amorphous ZnSnO3, reaction Sn-O + NH3 → Sn-NH2 + H-O of one molecule with one Sn-O bond, at one 2.06 Å bond picked as typical, with the attacked Sn bonded to 6 O, and the leaving O to 2 Zn and 2 Sn at angles of 91°, 98° and 104° to the bond; rev-vdW-DF2 on r2SCAN+rVV10 geometries (remark: barely checked against measurements; a learned potential made the glass; other bonds change too; probably about 0.2 eV too low, to judge by coupled cluster on molecules; the search is unsure in glasses with a metal; includes the molecule's move from another atom, where it may react more easily; the attacked bond doesn't fully break); activation barrier (from the molecule's lowest state beside the bond): 0.63 eV
adsorbate-free Co(0001), reaction OMe* → O* + CH3* (ligand's decomposition on a metal; following MeOH → OMe* + H), surface cell area 0.84 nm²; RPBE//r2SCAN+rVV10 (remark: not checked against measurements); activation barrier: 1.44 eV; reverse barrier: 1.55 eV
(011̄2) surface of α-AlF₃ at its pentacoordinate site, ligand transfer F* + In(CH3)3 → CH3* + InF(CH3)2, which hands CH3 to a top Al atom (originally bonded to 5 F), surface unit cell of 1.92 nm²; HSE06-D3(BJ)//r2SCAN+rVV10 (remark: r2SCAN+rVV10 missed its lab check on barriers; a lower path may exist); activation barrier (from the adsorbed state): 0.55 eV; transition-state energy (relative to the separated reactants): -1.19 eV; reverse barrier (from the adsorbed products): -0.01 eV; overall barrier (largest rise from any state to a later one, desorption included): 3.27 eV
(0001) face of β-Si₃N₄ bearing 6.0 NH₂ and 6.0 NH per 100 Å², reaction NH2* + aniline → NHPh* + NH3 (surface group's replacement), 1.50 nm² surface cell; r2SCAN+rVV10 (remark: not checked against measurements); activation barrier (from the adsorbed state): 2.09 eV; transition-state energy (relative to the separated reactants): 1.49 eV; reverse barrier (from the adsorbed products): 1.60 eV; overall barrier (largest rise from any state to a later one, desorption included): 2.09 eV
(101)-oriented α-cristobalite SiO₂ with 4.9 single surface silanol groups per square nanometer, etch step (*O)2GeF2 + HF(g) + H2O(g) → (*O)GeF3 + *OH + H2O(g) (HF breaking the Ge-O back bond, with H2O as the proton's relay; once the site has reacted with 1 HF; Ge in place of the reacting Si atom), 1.63 nm² supercell; HSE06-D3(BJ)//r2SCAN+rVV10 (remark: r2SCAN+rVV10 missed its lab check on barriers; the saddle may be that of another motion); activation barrier (from the adsorbed state): 0.97 eV; transition-state energy (relative to the separated reactants): -0.46 eV; reverse barrier (from an intermediate): 0.51 eV; overall barrier (largest rise from any state to a later one, desorption included): 1.20 eV
hydrogen-passivated germanium (001) surface with 2×1 periodicity, reaction Si2H6(g) + H* → Si2H5* + H2(g) (exchange with a surface group; the molecule's Si atom gives one of its own H atoms to the leaving group, and takes the surface's) at a surface Sn atom next to Ge, surface cell area 2.56 nm²; RPBE//r2SCAN+rVV10 (remark: not checked against measurements); activation barrier (from the adsorbed state): 1.94 eV; transition-state energy (relative to the separated reactants): 2.28 eV; reverse barrier (from the adsorbed products): 2.32 eV; overall barrier (largest rise from any state to a later one, desorption included): 2.28 eV
β-ZrF₄ (100) surface, ligand transfer F* + B(CH3)3 → CH3* + BF(CH3)2, which hands CH3 to a top Zr atom (originally bonded to 6 F), surface unit cell of 1.54 nm²; rev-vdW-DF2//r2SCAN+rVV10 (remark: r2SCAN+rVV10 missed its lab check on barriers; a lower path may exist); activation barrier (from the adsorbed state): 0.57 eV; transition-state energy (relative to the separated reactants): 0.35 eV; reverse barrier (from the adsorbed products): 0.18 eV; overall barrier (largest rise from any state to a later one, desorption included): 1.04 eV
hydrogen-passivated Si(100)-2×1 surface with one H bonded to each dimer Si atom, reaction Si-H* + LaCp3 → Si-La(C5H5)2* + CpH (ligand exchange on a hydrogen-ended surface), 1.18 nm² surface cell; RPBE//r2SCAN+rVV10 (remark: not checked against measurements); activation barrier (from the adsorbed state): 1.22 eV; transition-state energy (relative to the separated reactants): 1.70 eV; reverse barrier (from the adsorbed products): 0.10 eV; overall barrier (largest rise from any state to a later one, desorption included): 1.70 eV